Simulation summary

r2SCAN ΔSCF on r2SCAN+rVV10 geometries predicts that a surface Hf atom (bonded to 6 O, and to O of the adsorbate; 1.2 Å below the adsorbate-free surface's top heavy atom) beside intact adsorbed N2O on hydroxylated m-HfO$_{2}$(001) at a bridging OH coverage of 7.6 nm⁻² (θ = 0.95 nm⁻²) (remark: its lab check passed, but had no case like this; less sure for a transition metal in a compound) has a Hf 4f7/2 core-level shift with respect to the substrate line of 0.07 eV, an initial-state Hf 4f7/2 chemical shift referenced to the substrate signal of -0.14 eV and a Hf 4f7/2 final-state shift vs. the substrate line of 0.21 eV.

r2SCAN+rVV10 predicts that the band of the torsion of OH bonded to Si (mixed with the Si-O stretch of OH bonded to Hf and Si; one mode per cell) at the reacting site after the step O-Hf(OMe)3* → O-HfH(OMe)2* + H2C=O (earlier: Hf(OMe)4 monomer binds at O-H and loses OMe as MeOH) on hydroxylated α-cristobalite SiO$_{2}$(101) (single silanols, 4.9 OH/nm²) (in-plane cell area of 1.6 nm²) (remark: the product may have lower forms) has a portion of the band attributable to the stated motion of 65 %.

PBEsol on rescaled r2SCAN geometries gives a single N atom inserted into amorphous Ta$_{50}$N$_{32}$O$_{18}$ (highest transition state along the easiest infinite diffusion path in a single cell, Ta neighbor distances 2.01/2.02/2.10 Å, no ZPVE) (remark: not checked against measurements; a cell of the glass isn't fully settled; the settled glass's own saddles weren't calculated, which makes the barrier unsure; exchange with the host's own atoms wasn't searched, and may be easier; for H in metallic glasses such barriers are mostly above the measured ones; a learned potential made the glass) an activation energy for permeation per atom relative to N$_{2}$ gas of -0.17 eV.

rev-vdW-DF2 predicts that a ZrSSe (Se-Zr-S from the bottom) on HfSe$_{2}$ bilayer in AbC BcA stacking (registry given bottom first, anions in caps, strained to a shared lattice constant a) (remark: not checked against measurements) has a calculated band gap of 0.3 eV.

DD-PBE0 on HSE06 geometries gives a Na substitutional in C [Fd-3m] (charge -2, spin 1/2, about C3v symmetry, nucleus: Na with 12 C at 1.86 to 2.57 Å, part of the defect, 1.86 Å from the atom with the most spin) a sodium-23 electric quadrupole coupling constant eQV_zz/h of 9.67 MHz and a net spin within the atom's Voronoi cell of 0.052 electrons.

PBE0-D3(BJ)//ωB97X-D3(BJ) predicts that gaseous Ni(CO)3(py) (name: tricarbonyl(pyridine)nickel) (remark: not checked against measurements) has an adiabatic electron affinity (anion is a weakly bound complex of fragments) of 0.82 eV and a VDE (anion optimizes to a loose complex of fragments) of 1.60 eV.

HSE predicts that t-phase Hf$_{0.75}$Zr$_{0.25}$O$_{2}$ (P42/nmc) with 12.5% Ga (cation-site basis) and 3.12% compensating O vacancies (O-site basis) (0 GPa, Hf$_{21}$Zr$_{7}$Ga$_{4}$O$_{62}$ quasirandom supercell, single configuration) (remark: the same calculation in r2SCAN+rVV10 missed its lab check; the tetragonal cell is distorted, and is tetragonal only on average) has an average clamped static dielectric constant of 25.4, a smallest principal static relative permittivity, strain-clamped of 21.5, an intermediate principal static dielectric constant (strain-clamped) of 25.5 and a largest eigenvalue of the static dielectric tensor at fixed strain of 29.4.

CCSD(T)//ωB97X-D3(BJ) gives the gas-phase dissociative electron attachment e⁻ + SeMe(NHtBu) → Se(NHtBu) + CH3⁻ (remark: not checked against measurements) a thermochemical threshold at 0 K of 2.24 eV.

optB86b-vdW predicts that a bilayer of SnSSe (S-Sn-Se from the bottom) on SnSe2 sliding from AbC AbC to AbC BcA stacking (sites lettered from the bottom, anions in capitals, strained to a common lattice) (remark: not checked against measurements; sensitive to the choice of valence shells) has an E$_{bind}$ in the AbC AbC stacking of 21.04 meV Å⁻², a barrier for layer sliding away from the AbC AbC registry of 37.64 meV per unit cell, an energy barrier per unit area for interlayer sliding away from AbC AbC stacking of 3.027 meV Å⁻², a sliding activation energy out of AbC BcA stacking of 6.49 meV per unit cell and a maximum interlayer shear stress for sliding out of AbC AbC stacking of 559 MPa.

DD-RSH-CAM predicts that Re incorporated on the Be sublattice in wurtzite BeO [P6$_{3}$mc] has a spectral width of the emission at T = 300 K (h⁺ capture, initial q = 0) of 0.89 eV.

HSE gives V_Al defect in the interface region of Al$_{2}$O$_{3}$ on Al$_{0.25}$Ga$_{0.75}$N(0001) (d = 0.8 Å from interface 1 into Al$_{0.25}$Ga$_{0.75}$N, (0001) Ga-face of Al$_{0.25}$Ga$_{0.75}$N abutting Al$_{2}$O$_{3}$, NN: 3 N + 1 O) (remark: one site in one model) an integrated spin density in charge state -2 of 1 Bohr magnetons, a shortest distance between neighboring atoms across the vacancy, O-N, charge state -2 of 3.28 angstrom and a largest atomic Hirshfeld spin population, on N, charge state -2 of 0.73 Bohr magnetons.

r²SCAN predicts that a S substitutional adjacent to an interstitial F atom in diamond cubic Si (μ$_{tot}$(q = +1) = 0 μB, μ$_{tot}$(q = 0) = 1 μB) (remark: it has rearranged away from the named sites; depends on the cell's size; such values missed their lab check) has an E$_{rel}$ (q = +1, from the q = 0 geometry) of 0.01 eV, a Huang–Rhys factor in charge state +1, starting from the geometry of charge state 0 of 0.41, an effective phonon energy ħΩ in charge state +1, along the +1/0 configuration coordinate of 33 meV, an E$_{rel}$ (q = 0, from the q = +1 geometry) of 0.01 eV, a Huang–Rhys factor in charge state 0, starting from the geometry of charge state +1 of 0.39 and an effective phonon energy ħΩ in charge state 0, along the +1/0 configuration coordinate of 31 meV.